{"formula": "LaCoSi2(100) surface", "sg": "Cmcm, orthorhombic", "xc": "r2SCAN", "surface energy [J/m²]": 1.47}
{"formula": "Nb2Sn5(010) surface", "sg": "C2/m, monoclinic", "xc": "r2SCAN+rVV10", "surface energy [J/m²]": 0.53}
{"formula": "LaAuSi(10-11) surface", "sg": "P63/mmc, hexagonal", "xc": "PBE", "surface energy [J/m²]": 1.15}
{"formula": "Li2CdCl4(010) surface", "sg": "Pbam, orthorhombic", "xc": "r2SCAN+rVV10", "surface energy [J/m²]": 0.29}
{"formula": "half-Heusler YPdBi", "sg": "F-43m", "case": "(210) surface", "xc": "r2SCAN+rVV10", "surface energy [J/m²]": 1.35}
{"formula": "CsBaAs(111) surface", "sg": "F-43m, cubic", "xc": "r2SCAN+rVV10", "remark": "may be polar", "surface energy [J/m²]": 0.30}
{"formula": "rock-salt YS", "sg": "Fm-3m", "case": "(100) surface", "xc": "r2SCAN", "surface energy [J/m²]": 0.65}
{"formula": "ZrW(110) surface", "sg": "Pm-3m, cubic", "xc": "PBE", "surface energy [J/m²]": 1.89}
{"formula": "Hf2Sb3Te(100) surface", "sg": "P4/nmm, tetragonal", "xc": "r2SCAN+rVV10", "surface energy [J/m²]": 0.68}
{"formula": "W2C(101) surface", "sg": "Pbcn, orthorhombic", "xc": "r2SCAN", "surface energy [J/m²]": 2.93}
{"formula": "simple cubic Po(210) surface", "xc": "r2SCAN+rVV10", "surface energy [J/m²]": 0.39}
{"formula": "CoBe(310) surface", "sg": "Pm-3m, cubic", "case": "NSP calculation", "xc": "PBE", "surface energy [J/m²]": 2.89}
{"formula": "marcasite-type OsSb2(110) surface", "xc": "r2SCAN+rVV10", "surface energy [J/m²]": 1.65}
{"formula": "ZrTeSe(311) surface", "sg": "F-43m, cubic", "xc": "r2SCAN+rVV10", "surface energy [J/m²]": 0.71}
{"formula": "LaP2", "sg": "P21/c", "case": "(10-2) surface", "xc": "r2SCAN+rVV10", "surface energy [J/m²]": 0.82}
{"formula": "LuZrTe", "sg": "P4/nmm", "case": "(100) surface", "xc": "r2SCAN+rVV10", "surface energy [J/m²]": 1.29}